Relaxed structures from a DFT study of the etch step (*N)2(*NH)SiH + HCl(g) → (*N)2(*NH)SiCl + H2(g) (HCl replacing H) on β-Si3N4(0001) with 6.0 NH2 and 6.0 NH per nm²

They can include metastable forms, forms that only their symmetry keeps from distorting, and reference structures, such as a clean host or a free molecule. Many lattices were held, and may come from another functional. Learned potentials proposed many of the starting structures, and made any amorphous part.

A slab (1 Cl, 45 H, 68 N and 45 Si atoms), relaxed in r2SCAN+rVV10 with the first 60 atoms held:
159
Lattice="13.1581 0 0 -6.5791 11.3953 0 0 0 25" pbc="T T F"
H 10.907 0.976 6
H 6.859 1.361 6
H 1.971 1.461 6
H 4.328 4.775 6
H 0.28 5.159 6
H 8.55 5.26 6
H -2.251 8.573 6
H 6.859 8.958 6
H 1.971 9.058 6
H 4.546 1.866 6.36
H -0.657 2.727 6.36
H 9.269 3.005 6.359
H -2.033 5.664 6.36
H 5.922 6.525 6.36
H 2.689 6.803 6.359
H 4.546 9.463 6.36
H -0.657 10.323 6.36
H -3.89 10.602 6.359
N 8.772 0 7.197
Si 10.487 0.212 7.197
Si 7.731 1.379 7.197
Si 1.52 2.207 7.197
N -0.203 2.392 7.197
N 4.609 2.426 7.197
N 8.752 2.779 7.197
N 2.193 3.798 7.197
Si 3.908 4.011 7.197
Si 1.152 5.177 7.197
Si 8.099 6.006 7.197
N -1.97 6.225 7.197
N 6.376 6.191 7.197
N 2.173 6.577 7.197
N -4.386 7.597 7.197
Si -2.672 7.809 7.197
Si 7.731 8.975 7.197
Si 1.52 9.804 7.197
N -0.203 9.989 7.197
N 4.609 10.023 7.197
N -4.406 10.375 7.197
N 4.386 0 8.649
N 10.985 1.02 8.649
N 1.97 1.372 8.649
N 6.783 1.406 8.649
Si 5.059 1.591 8.649
Si -1.152 2.42 8.649
Si 9.251 3.586 8.649
N -2.193 3.799 8.649
N 4.406 4.818 8.649
N 0.203 5.205 8.649
N 8.549 5.171 8.649
Si -1.52 5.389 8.649
Si 5.427 6.218 8.649
Si 2.672 7.384 8.649
N 4.386 7.597 8.649
N -2.173 8.617 8.649
N 1.97 8.969 8.649
N 6.782 9.003 8.649
Si 5.059 9.188 8.649
Si -1.152 10.017 8.649
Si -3.908 11.183 8.649
N 8.773 0 10.12
Si 10.495 0.201 10.11
Si 7.741 1.389 10.102
Si 1.505 2.21 10.094
N -0.22 2.396 10.103
N 4.619 2.409 10.1
N 8.758 2.795 10.1
N 2.193 3.802 10.13
Si 3.917 3.994 10.101
Si 1.164 5.189 10.083
Si 8.09 6.006 10.108
N -1.957 6.214 10.096
N 6.361 6.179 10.09
N 2.178 6.591 10.093
N -4.382 7.596 10.117
Si -2.666 7.801 10.103
Si 7.742 8.984 10.1
Si 1.504 9.808 10.1
N -0.221 9.989 10.096
N 4.62 10.011 10.09
N -4.396 10.389 10.097
N 1.971 1.391 11.537
N 0.215 5.214 11.545
Si -1.517 5.378 11.549
Si 5.412 6.203 11.544
Si 2.676 7.417 11.542
N 6.804 9.002 11.548
Si 5.089 9.178 11.544
N 10.986 0.995 11.569
N 6.802 1.414 11.559
Si 5.085 1.574 11.556
Si -1.171 2.396 11.568
Si 9.241 3.613 11.561
N 10.965 3.796 11.638
N 4.403 4.792 11.561
N 8.538 5.191 11.568
N 4.387 7.593 11.621
N -2.161 8.589 11.562
N 1.945 8.972 11.552
Si -1.159 9.997 11.564
Si -3.916 11.198 11.561
N -2.192 11.388 11.658
N -0.149 2.436 12.945
N 4.569 2.444 12.941
N 8.754 2.735 12.94
Si 1.215 5.143 12.923
N 6.395 6.217 12.924
N 2.198 6.524 12.93
N -0.15 9.999 12.945
N 4.582 10.029 12.917
N -4.444 10.351 12.945
Si 7.743 1.366 13.023
Si 1.536 2.187 13.009
Si 3.921 4.017 13.033
Si 8.084 6.015 13.049
N -1.989 6.244 12.954
Si -2.687 7.822 13.027
Si 7.72 8.96 13.026
Si 1.551 9.813 13.022
N 8.778 0.004 13.145
Si 10.494 0.194 13.051
N -4.381 7.595 13.15
N 2.202 3.787 13.199
H 2.975 6.459 13.591
H 6.058 6.892 13.613
H 4.239 9.399 13.639
H -0.496 10.664 13.637
H 4.353 1.816 13.708
H 9.341 2.947 13.746
H -2.302 5.595 13.679
H -3.764 10.393 13.701
H -0.653 2.706 13.79
H 1.968 1.39 14.178
H -0.338 6.26 14.284
N 6.76 1.305 14.447
N 4.339 4.913 14.445
N 0.231 5.417 14.446
N -2.24 8.694 14.442
N 6.73 8.839 14.428
N 2.128 9.01 14.428
N 8.335 5.244 14.55
N 11.037 0.775 14.559
H 7.924 4.321 14.625
H 5.308 5.175 14.576
H 1.866 8.065 14.649
H -1.272 8.94 14.59
H 12.04 0.75 14.69
H 6.201 2.12 14.66
H 6.112 9.598 14.674
H -0.488 4.701 14.782
H 10.696 1.631 14.984
H 9.236 5.207 15.015
H 0.867 5.578 15.225
H 7.191 8.452 15.241
H 2.297 9.581 15.244
H 7.276 1.013 15.268
H 3.934 4.562 15.304
H -2.697 8.402 15.296
Cl -2.034 3.861 15.557

A slab (44 H, 68 N and 45 Si atoms), relaxed in r2SCAN+rVV10 with the first 60 atoms held:
157
Lattice="13.1581 0 0 -6.5791 11.3953 0 0 0 25" pbc="T T F"
H 10.907 0.976 6
H 6.859 1.361 6
H 1.971 1.461 6
H 4.328 4.775 6
H 0.28 5.159 6
H 8.55 5.26 6
H -2.251 8.573 6
H 6.859 8.958 6
H 1.971 9.058 6
H 4.546 1.866 6.36
H -0.657 2.727 6.36
H 9.269 3.005 6.359
H -2.033 5.664 6.36
H 5.922 6.525 6.36
H 2.689 6.803 6.359
H 4.546 9.463 6.36
H -0.657 10.323 6.36
H -3.89 10.602 6.359
N 8.772 0 7.197
Si 10.487 0.212 7.197
Si 7.731 1.379 7.197
Si 1.52 2.207 7.197
N -0.203 2.392 7.197
N 4.609 2.426 7.197
N 8.752 2.779 7.197
N 2.193 3.798 7.197
Si 3.908 4.011 7.197
Si 1.152 5.177 7.197
Si 8.099 6.006 7.197
N -1.97 6.225 7.197
N 6.376 6.191 7.197
N 2.173 6.577 7.197
N -4.386 7.597 7.197
Si -2.672 7.809 7.197
Si 7.731 8.975 7.197
Si 1.52 9.804 7.197
N -0.203 9.989 7.197
N 4.609 10.023 7.197
N -4.406 10.375 7.197
N 4.386 0 8.649
N 10.985 1.02 8.649
N 1.97 1.372 8.649
N 6.783 1.406 8.649
Si 5.059 1.591 8.649
Si -1.152 2.42 8.649
Si 9.251 3.586 8.649
N -2.193 3.799 8.649
N 4.406 4.818 8.649
N 0.203 5.205 8.649
N 8.549 5.171 8.649
Si -1.52 5.389 8.649
Si 5.427 6.218 8.649
Si 2.672 7.384 8.649
N 4.386 7.597 8.649
N -2.173 8.617 8.649
N 1.97 8.969 8.649
N 6.782 9.003 8.649
Si 5.059 9.188 8.649
Si -1.152 10.017 8.649
Si -3.908 11.183 8.649
N 8.774 0 10.132
Si 10.495 0.2 10.103
Si 7.74 1.39 10.101
Si 1.506 2.214 10.09
N -0.219 2.393 10.096
N 4.618 2.414 10.095
N 8.761 2.793 10.096
N 2.193 3.803 10.126
Si 3.913 4 10.102
Si 1.158 5.192 10.101
Si 8.085 6.005 10.102
N -1.962 6.21 10.095
N 6.359 6.187 10.095
N 2.181 6.592 10.095
N 8.772 7.595 10.129
Si -2.666 7.796 10.102
Si 7.738 8.985 10.102
Si 1.506 9.805 10.102
N -0.219 9.99 10.094
N 4.618 10.009 10.095
N -4.397 10.385 10.094
N 1.966 1.381 11.526
N 10.992 1.001 11.559
N 6.794 1.418 11.555
Si 5.075 1.583 11.551
Si -1.157 2.404 11.565
Si 9.25 3.603 11.558
N 4.41 4.797 11.559
N 0.215 5.217 11.555
N 8.536 5.176 11.557
Si -1.505 5.386 11.558
Si 5.417 6.204 11.558
Si 2.668 7.4 11.556
N 4.387 7.595 11.648
N -2.17 8.602 11.554
N 1.952 8.972 11.556
N 6.796 9.015 11.556
Si 5.077 9.183 11.557
Si -1.164 10.004 11.555
Si -3.915 11.199 11.553
N -2.194 11.394 11.649
N -2.188 3.795 11.655
N 4.558 2.452 12.934
N 8.752 2.726 12.938
N 6.423 6.215 12.94
N -2.019 6.256 12.936
N 2.174 6.52 12.937
N -0.157 10.014 12.935
N 4.562 10.048 12.937
N -4.429 10.35 12.941
Si 10.475 0.224 13.021
Si 7.725 1.363 13.015
Si 1.552 2.196 12.994
N -0.147 2.403 12.952
Si 3.893 4.026 13.023
Si 1.144 5.158 13.016
Si 8.12 6.015 13.018
Si -2.683 7.832 13.02
Si 7.721 8.974 13.024
Si 1.536 9.803 13.019
N 2.192 3.794 13.177
N -4.388 7.608 13.18
N 2.19 11.393 13.184
H 9.514 2.672 13.617
H -0.469 3.106 13.621
H -2.437 5.624 13.619
H 2.931 6.475 13.62
H 6.088 6.905 13.616
H 4.155 9.413 13.624
H -0.51 10.674 13.627
H 4.302 1.819 13.684
H -3.732 10.38 13.683
H 2.005 1.387 14.15
N 10.906 1.131 14.426
N 6.728 1.31 14.432
N 4.338 4.915 14.432
N 0.14 5.083 14.419
N 8.685 5.185 14.425
N -2.235 8.723 14.431
N 6.715 8.885 14.428
N 2.092 8.97 14.426
H 11.884 1.344 14.566
H 6.151 2.121 14.615
H 8.386 4.228 14.557
H 5.314 5.144 14.563
H -0.532 5.825 14.559
H 1.786 8.015 14.556
H -1.25 8.898 14.577
H 6.072 9.652 14.572
H 10.466 0.822 15.282
H 7.231 1.038 15.267
H 3.897 4.615 15.29
H 0.625 4.847 15.275
H 8.624 5.716 15.283
H -2.684 8.407 15.281
H 7.224 8.678 15.278
H 2.037 9.5 15.285

A slab (1 Cl, 45 H, 68 N and 45 Si atoms), relaxed in r2SCAN+rVV10 with the first 60 atoms held:
159
Lattice="13.1581 0 0 -6.5791 11.3953 0 0 0 25" pbc="T T F"
H 10.907 0.976 6
H 6.859 1.361 6
H 1.971 1.461 6
H 4.328 4.775 6
H 0.28 5.159 6
H 8.55 5.26 6
H -2.251 8.573 6
H 6.859 8.958 6
H 1.971 9.058 6
H 4.546 1.866 6.36
H -0.657 2.727 6.36
H 9.269 3.005 6.359
H -2.033 5.664 6.36
H 5.922 6.525 6.36
H 2.689 6.803 6.359
H 4.546 9.463 6.36
H -0.657 10.323 6.36
H -3.89 10.602 6.359
N 8.772 0 7.197
Si 10.487 0.212 7.197
Si 7.731 1.379 7.197
Si 1.52 2.207 7.197
N -0.203 2.392 7.197
N 4.609 2.426 7.197
N 8.752 2.779 7.197
N 2.193 3.798 7.197
Si 3.908 4.011 7.197
Si 1.152 5.177 7.197
Si 8.099 6.006 7.197
N -1.97 6.225 7.197
N 6.376 6.191 7.197
N 2.173 6.577 7.197
N -4.386 7.597 7.197
Si -2.672 7.809 7.197
Si 7.731 8.975 7.197
Si 1.52 9.804 7.197
N -0.203 9.989 7.197
N 4.609 10.023 7.197
N -4.406 10.375 7.197
N 4.386 0 8.649
N 10.985 1.02 8.649
N 1.97 1.372 8.649
N 6.783 1.406 8.649
Si 5.059 1.591 8.649
Si -1.152 2.42 8.649
Si 9.251 3.586 8.649
N -2.193 3.799 8.649
N 4.406 4.818 8.649
N 0.203 5.205 8.649
N 8.549 5.171 8.649
Si -1.52 5.389 8.649
Si 5.427 6.218 8.649
Si 2.672 7.384 8.649
N 4.386 7.597 8.649
N -2.173 8.617 8.649
N 1.97 8.969 8.649
N 6.782 9.003 8.649
Si 5.059 9.188 8.649
Si -1.152 10.017 8.649
Si -3.908 11.183 8.649
Si 10.493 0.199 10.102
Si 7.736 1.389 10.11
Si 1.506 2.213 10.093
N -0.22 2.392 10.095
N 4.622 2.416 10.097
N 8.757 2.796 10.093
N 2.192 3.803 10.123
Si 3.915 3.998 10.104
Si 1.162 5.192 10.101
Si 8.078 6.003 10.102
N -1.962 6.213 10.094
N 6.355 6.187 10.099
N 2.179 6.595 10.097
N 8.769 7.594 10.134
Si -2.672 7.793 10.083
Si 7.734 8.987 10.105
Si 1.51 9.804 10.103
N -0.216 9.983 10.093
N 4.618 10.008 10.095
N -4.393 10.38 10.098
N 2.193 11.394 10.124
N 1.964 1.381 11.526
Si 9.252 3.605 11.55
Si -1.497 5.373 11.546
N -2.173 8.606 11.541
Si -1.164 10.022 11.542
N 4.39 0.003 11.619
N 10.984 0.999 11.555
N 6.802 1.417 11.568
Si 5.083 1.589 11.56
Si -1.159 2.395 11.562
N -2.185 3.796 11.641
N 4.406 4.792 11.566
N 0.217 5.226 11.556
N 8.534 5.184 11.561
Si 5.404 6.203 11.561
Si 2.658 7.401 11.565
N 1.933 8.971 11.565
N 6.796 9.008 11.561
Si 5.073 9.185 11.56
Si -3.908 11.206 11.552
N 4.378 7.597 11.65
N -0.152 2.397 12.942
N 4.539 2.432 12.939
N 8.766 2.746 12.929
N -2.033 6.241 12.932
N 6.411 6.226 12.944
N 2.167 6.521 12.947
Si -2.734 7.786 12.925
N 4.554 10.054 12.936
N -4.402 10.34 12.939
Si 10.459 0.23 13.023
Si 1.548 2.191 13
Si 3.893 4.006 13.032
Si 1.145 5.149 13.021
Si 8.097 6.004 13.024
Si 7.713 8.999 13.035
Si 1.525 9.815 13.027
N -0.187 10.002 12.953
Si 7.733 1.394 13.054
N 8.752 0.002 13.158
N 2.189 3.791 13.17
N 8.757 7.611 13.195
H 9.516 2.701 13.621
H -0.49 3.068 13.632
H -2.496 5.604 13.587
H 2.931 6.46 13.624
H 6.074 6.908 13.626
H 4.154 9.423 13.631
H 4.366 1.805 13.728
H -0.596 10.612 13.665
H -3.968 10.687 13.799
H 1.975 1.382 14.155
H -1.008 8.597 14.302
N 10.877 1.133 14.425
N 4.334 4.902 14.439
N 0.135 5.057 14.417
N 8.681 5.191 14.433
N -2.023 8.525 14.445
N 6.726 8.921 14.443
N 2.067 8.986 14.434
N 6.92 1.563 14.545
H 11.849 1.309 14.632
H 6.314 2.374 14.595
H 8.411 4.222 14.553
H 5.313 5.125 14.557
H -0.567 5.765 14.565
H 1.827 8.014 14.561
H 6.063 9.677 14.564
H -2.303 9.518 14.753
H 6.422 0.801 14.994
H -2.216 7.909 15.234
H 10.333 0.936 15.254
H 3.939 4.534 15.296
H 0.6 4.794 15.275
H 8.542 5.709 15.292
H 7.243 8.765 15.3
H 2.042 9.511 15.297
Cl -2.396 11.295 15.44

A slab (44 H, 68 N and 45 Si atoms), relaxed in r2SCAN+rVV10 with the first 60 atoms held:
157
Lattice="13.1581 0 0 -6.5791 11.3953 0 0 0 25" pbc="T T F"
H 10.907 0.976 6
H 6.859 1.361 6
H 1.971 1.461 6
H 4.328 4.775 6
H 0.28 5.159 6
H 8.55 5.26 6
H -2.251 8.573 6
H 6.859 8.958 6
H 1.971 9.058 6
H 4.546 1.866 6.36
H -0.657 2.727 6.36
H 9.269 3.005 6.359
H -2.033 5.664 6.36
H 5.922 6.525 6.36
H 2.689 6.803 6.359
H 4.546 9.463 6.36
H -0.657 10.323 6.36
H -3.89 10.602 6.359
N 8.772 0 7.197
Si 10.487 0.212 7.197
Si 7.731 1.379 7.197
Si 1.52 2.207 7.197
N -0.203 2.392 7.197
N 4.609 2.426 7.197
N 8.752 2.779 7.197
N 2.193 3.798 7.197
Si 3.908 4.011 7.197
Si 1.152 5.177 7.197
Si 8.099 6.006 7.197
N -1.97 6.225 7.197
N 6.376 6.191 7.197
N 2.173 6.577 7.197
N -4.386 7.597 7.197
Si -2.672 7.809 7.197
Si 7.731 8.975 7.197
Si 1.52 9.804 7.197
N -0.203 9.989 7.197
N 4.609 10.023 7.197
N -4.406 10.375 7.197
N 4.386 0 8.649
N 10.985 1.02 8.649
N 1.97 1.372 8.649
N 6.783 1.406 8.649
Si 5.059 1.591 8.649
Si -1.152 2.42 8.649
Si 9.251 3.586 8.649
N -2.193 3.799 8.649
N 4.406 4.818 8.649
N 0.203 5.205 8.649
N 8.549 5.171 8.649
Si -1.52 5.389 8.649
Si 5.427 6.218 8.649
Si 2.672 7.384 8.649
N 4.386 7.597 8.649
N -2.173 8.617 8.649
N 1.97 8.969 8.649
N 6.782 9.003 8.649
Si 5.059 9.188 8.649
Si -1.152 10.017 8.649
Si -3.908 11.183 8.649
N 8.773 0 10.132
Si 10.495 0.2 10.103
Si 7.74 1.391 10.101
Si 1.506 2.214 10.09
N -0.219 2.392 10.096
N 4.618 2.414 10.095
N 8.761 2.793 10.096
N 2.193 3.803 10.126
Si 3.913 4 10.102
Si 1.158 5.192 10.101
Si 8.085 6.005 10.102
N -1.962 6.211 10.095
N 6.36 6.186 10.095
N 2.181 6.592 10.095
N -4.386 7.595 10.13
Si -2.665 7.797 10.102
Si 7.738 8.985 10.102
Si 1.506 9.805 10.102
N -0.219 9.99 10.095
N 4.618 10.009 10.094
N -4.397 10.385 10.094
N 1.966 1.382 11.526
N 10.992 1.001 11.558
N 6.794 1.418 11.555
Si 5.074 1.582 11.551
Si -1.156 2.403 11.564
Si 9.25 3.603 11.557
N 4.411 4.796 11.56
N 0.216 5.217 11.555
N 8.535 5.176 11.557
Si -1.504 5.386 11.558
Si 5.417 6.204 11.558
Si 2.667 7.4 11.557
N 4.386 7.595 11.647
N -2.171 8.602 11.554
N 1.951 8.972 11.556
N 6.795 9.015 11.555
Si 5.076 9.183 11.556
Si -1.165 10.005 11.556
Si -3.915 11.198 11.553
N -2.194 11.394 11.649
N -2.187 3.795 11.656
N 4.554 2.45 12.934
N 8.753 2.727 12.938
N 6.422 6.218 12.939
N -2.019 6.257 12.935
N 2.173 6.521 12.937
N -0.158 10.016 12.937
N 4.56 10.047 12.936
N -4.43 10.352 12.942
Si 10.476 0.223 13.02
Si 7.726 1.363 13.015
Si 1.552 2.197 12.993
N -0.147 2.401 12.952
Si 3.892 4.026 13.023
Si 1.143 5.158 13.018
Si 8.119 6.016 13.017
Si -2.685 7.831 13.019
Si 7.721 8.975 13.023
Si 1.535 9.804 13.018
N 2.192 3.794 13.177
N -4.389 7.608 13.179
N 2.19 11.394 13.183
H 9.514 2.674 13.618
H -0.471 3.102 13.621
H -2.435 5.625 13.621
H 2.927 6.481 13.624
H 6.09 6.91 13.614
H 4.153 9.412 13.624
H -0.508 10.679 13.628
H 4.291 1.815 13.681
H -3.731 10.378 13.682
H 2.006 1.39 14.151
N 10.908 1.127 14.428
N 6.73 1.315 14.434
N 4.34 4.915 14.431
N 0.139 5.08 14.42
N 8.684 5.184 14.423
N -2.238 8.723 14.43
N 6.715 8.885 14.427
N 2.092 8.972 14.426
H 11.888 1.334 14.565
H 6.142 2.122 14.599
H 8.379 4.228 14.551
H 5.315 5.148 14.556
H -0.53 5.824 14.564
H 1.777 8.021 14.563
H -1.253 8.906 14.57
H 6.072 9.654 14.569
H 10.474 0.805 15.282
H 7.246 1.077 15.272
H 3.907 4.607 15.292
H 0.616 4.829 15.275
H 8.611 5.715 15.28
H -2.678 8.399 15.282
H 7.228 8.685 15.276
H 2.041 9.508 15.282

A slab (1 Cl, 45 H, 68 N and 45 Si atoms), relaxed in r2SCAN+rVV10 with the first 60 atoms held:
159
Lattice="13.1581 0 0 -6.5791 11.3953 0 0 0 25" pbc="T T F"
H 10.907 0.976 6
H 6.859 1.361 6
H 1.971 1.461 6
H 4.328 4.775 6
H 0.28 5.159 6
H 8.55 5.26 6
H -2.251 8.573 6
H 6.859 8.958 6
H 1.971 9.058 6
H 4.546 1.866 6.36
H -0.657 2.727 6.36
H 9.269 3.005 6.359
H -2.033 5.664 6.36
H 5.922 6.525 6.36
H 2.689 6.803 6.359
H 4.546 9.463 6.36
H -0.657 10.323 6.36
H -3.89 10.602 6.359
N 8.772 0 7.197
Si 10.487 0.212 7.197
Si 7.731 1.379 7.197
Si 1.52 2.207 7.197
N -0.203 2.392 7.197
N 4.609 2.426 7.197
N 8.752 2.779 7.197
N 2.193 3.798 7.197
Si 3.908 4.011 7.197
Si 1.152 5.177 7.197
Si 8.099 6.006 7.197
N -1.97 6.225 7.197
N 6.376 6.191 7.197
N 2.173 6.577 7.197
N -4.386 7.597 7.197
Si -2.672 7.809 7.197
Si 7.731 8.975 7.197
Si 1.52 9.804 7.197
N -0.203 9.989 7.197
N 4.609 10.023 7.197
N -4.406 10.375 7.197
N 4.386 0 8.649
N 10.985 1.02 8.649
N 1.97 1.372 8.649
N 6.783 1.406 8.649
Si 5.059 1.591 8.649
Si -1.152 2.42 8.649
Si 9.251 3.586 8.649
N -2.193 3.799 8.649
N 4.406 4.818 8.649
N 0.203 5.205 8.649
N 8.549 5.171 8.649
Si -1.52 5.389 8.649
Si 5.427 6.218 8.649
Si 2.672 7.384 8.649
N 4.386 7.597 8.649
N -2.173 8.617 8.649
N 1.97 8.969 8.649
N 6.782 9.003 8.649
Si 5.059 9.188 8.649
Si -1.152 10.017 8.649
Si -3.908 11.183 8.649
N 8.776 -0.001 10.13
Si 10.495 0.201 10.103
Si 7.742 1.39 10.101
Si 1.506 2.215 10.089
N -0.219 2.388 10.096
N 4.621 2.415 10.097
N 8.763 2.792 10.094
N 2.193 3.802 10.12
Si 3.914 4.002 10.108
Si 1.157 5.189 10.101
Si 8.086 6.003 10.106
N -1.962 6.209 10.096
N 6.359 6.193 10.102
N 2.176 6.591 10.092
N -4.387 7.598 10.131
Si -2.662 7.795 10.103
Si 7.741 8.985 10.09
Si 1.507 9.804 10.101
N -0.217 9.987 10.094
N 4.616 10.008 10.095
N -4.395 10.385 10.093
N 1.966 1.378 11.523
Si 5.061 9.172 11.548
Si -3.899 11.21 11.541
N 4.396 0 11.64
N 11.007 0.984 11.565
N 6.803 1.411 11.556
Si 5.085 1.588 11.554
Si -1.152 2.398 11.567
Si 9.252 3.603 11.556
N 4.404 4.797 11.567
N 0.214 5.215 11.553
N 8.547 5.18 11.556
Si -1.505 5.38 11.56
Si 5.412 6.2 11.567
Si 2.657 7.394 11.555
N 4.377 7.591 11.64
N -2.166 8.598 11.558
N 1.951 8.972 11.556
N 6.791 9.028 11.553
Si -1.161 10.001 11.555
N -2.184 3.788 11.652
N 4.573 2.455 12.933
N 8.766 2.714 12.929
N -2.015 6.246 12.942
N 6.432 6.233 12.929
N 2.165 6.52 12.937
Si 7.789 8.964 12.948
N -0.164 10.01 12.942
N -4.391 10.35 12.935
Si 10.476 0.219 13.027
Si 7.733 1.359 13.019
Si 1.561 2.198 12.992
N -0.142 2.394 12.953
Si 3.902 4.024 13.045
Si 1.142 5.151 13.017
Si 8.12 5.996 13.034
Si -2.666 7.82 13.028
Si 1.527 9.797 13.021
N 4.556 10.015 12.964
N 2.194 3.791 13.157
N -4.381 7.601 13.167
N 2.195 11.382 13.176
H 9.513 2.682 13.623
H -0.457 3.106 13.617
H -2.444 5.625 13.634
H 2.927 6.47 13.616
H 4.001 9.389 13.562
H -3.647 10.319 13.634
H -0.515 10.673 13.633
H 4.399 1.84 13.72
H 6.003 6.53 13.806
H 2.01 1.383 14.146
H 5.898 9.67 14.138
N 10.922 1.111 14.427
N 6.743 1.307 14.437
N 0.143 5.056 14.418
N 8.691 5.184 14.436
N -2.257 8.722 14.44
N 2.116 8.969 14.412
N 6.78 9.2 14.443
H 11.889 1.375 14.549
H 8.402 4.216 14.504
N 4.28 4.879 14.471
H -0.536 5.786 14.582
H 1.837 8.01 14.564
H -1.277 8.91 14.605
H 6.22 2.144 14.662
H 5.183 5.167 14.828
H 6.558 8.325 15.035
H 7.277 9.84 15.061
H 3.635 4.764 15.241
H 10.49 0.828 15.296
H 7.239 0.984 15.259
H 0.613 4.783 15.27
H 8.367 5.677 15.27
H -2.707 8.377 15.28
H 2.14 9.496 15.274
Cl 6.318 6.838 16.194

A slab (44 H, 68 N and 45 Si atoms), relaxed in r2SCAN+rVV10 with the first 60 atoms held:
157
Lattice="13.1581 0 0 -6.5791 11.3953 0 0 0 25" pbc="T T F"
H 10.907 0.976 6
H 6.859 1.361 6
H 1.971 1.461 6
H 4.328 4.775 6
H 0.28 5.159 6
H 8.55 5.26 6
H -2.251 8.573 6
H 6.859 8.958 6
H 1.971 9.058 6
H 4.546 1.866 6.36
H -0.657 2.727 6.36
H 9.269 3.005 6.359
H -2.033 5.664 6.36
H 5.922 6.525 6.36
H 2.689 6.803 6.359
H 4.546 9.463 6.36
H -0.657 10.323 6.36
H -3.89 10.602 6.359
N 8.772 0 7.197
Si 10.487 0.212 7.197
Si 7.731 1.379 7.197
Si 1.52 2.207 7.197
N -0.203 2.392 7.197
N 4.609 2.426 7.197
N 8.752 2.779 7.197
N 2.193 3.798 7.197
Si 3.908 4.011 7.197
Si 1.152 5.177 7.197
Si 8.099 6.006 7.197
N -1.97 6.225 7.197
N 6.376 6.191 7.197
N 2.173 6.577 7.197
N -4.386 7.597 7.197
Si -2.672 7.809 7.197
Si 7.731 8.975 7.197
Si 1.52 9.804 7.197
N -0.203 9.989 7.197
N 4.609 10.023 7.197
N -4.406 10.375 7.197
N 4.386 0 8.649
N 10.985 1.02 8.649
N 1.97 1.372 8.649
N 6.783 1.406 8.649
Si 5.059 1.591 8.649
Si -1.152 2.42 8.649
Si 9.251 3.586 8.649
N -2.193 3.799 8.649
N 4.406 4.818 8.649
N 0.203 5.205 8.649
N 8.549 5.171 8.649
Si -1.52 5.389 8.649
Si 5.427 6.218 8.649
Si 2.672 7.384 8.649
N 4.386 7.597 8.649
N -2.173 8.617 8.649
N 1.97 8.969 8.649
N 6.782 9.003 8.649
Si 5.059 9.188 8.649
Si -1.152 10.017 8.649
Si -3.908 11.183 8.649
N 8.773 0 10.133
Si 10.495 0.2 10.103
Si 7.739 1.39 10.101
Si 1.506 2.214 10.09
N -0.219 2.393 10.096
N 4.617 2.414 10.096
N 8.761 2.793 10.095
N 2.193 3.803 10.126
Si 3.913 4 10.101
Si 1.158 5.192 10.101
Si 8.086 6.005 10.102
N -1.961 6.211 10.095
N 6.36 6.187 10.095
N 2.181 6.592 10.095
N -4.386 7.595 10.129
Si -2.666 7.797 10.102
Si 7.738 8.985 10.102
Si 1.506 9.805 10.102
N -0.219 9.99 10.095
N 4.618 10.009 10.095
N -4.396 10.385 10.094
N 1.966 1.382 11.526
N 10.991 1.002 11.558
N 6.794 1.417 11.555
Si 5.074 1.582 11.552
Si -1.157 2.404 11.564
Si 9.25 3.602 11.557
N 4.41 4.797 11.559
N 0.216 5.217 11.555
N 8.536 5.176 11.556
Si -1.504 5.387 11.558
Si 5.417 6.204 11.558
Si 2.668 7.4 11.557
N 4.387 7.595 11.647
N -2.171 8.602 11.554
N 1.952 8.972 11.556
N 6.796 9.015 11.554
Si 5.077 9.183 11.557
Si -1.164 10.004 11.556
Si -3.916 11.198 11.554
N -2.187 3.796 11.656
N -2.195 11.393 11.651
N 4.557 2.452 12.934
N 8.752 2.726 12.937
N 6.422 6.215 12.94
N -2.018 6.258 12.935
N 2.174 6.521 12.938
N -0.158 10.013 12.937
N 4.562 10.049 12.937
N -4.436 10.353 12.942
Si 10.475 0.225 13.02
Si 7.725 1.363 13.016
Si 1.553 2.198 12.992
N -0.147 2.404 12.95
Si 3.893 4.027 13.023
Si 1.144 5.159 13.018
Si 8.119 6.015 13.016
Si -2.684 7.832 13.02
Si 7.72 8.973 13.023
Si 1.537 9.804 13.019
N 2.192 3.795 13.177
N -4.388 7.607 13.179
N 2.19 11.394 13.183
H 9.512 2.673 13.618
H -0.469 3.107 13.619
H -2.437 5.625 13.618
H 2.931 6.477 13.622
H 6.088 6.907 13.614
H 4.156 9.415 13.626
H -0.508 10.676 13.628
H 4.298 1.819 13.684
H -3.743 10.388 13.687
H 2.004 1.389 14.149
N 10.906 1.135 14.424
N 6.726 1.313 14.432
N 4.34 4.915 14.431
N 0.14 5.08 14.419
N 8.686 5.183 14.421
N -2.24 8.724 14.433
N 6.716 8.876 14.427
N 2.096 8.972 14.426
H 11.885 1.35 14.553
H 6.147 2.124 14.606
H 8.381 4.228 14.553
H 5.315 5.148 14.56
H -0.533 5.821 14.562
H 1.785 8.019 14.558
H -1.256 8.901 14.582
H 6.076 9.642 14.589
H 10.479 0.812 15.282
H 7.233 1.055 15.27
H 3.902 4.616 15.292
H 0.62 4.835 15.275
H 8.63 5.716 15.279
H -2.689 8.4 15.28
H 7.223 8.646 15.273
H 2.037 9.505 15.283
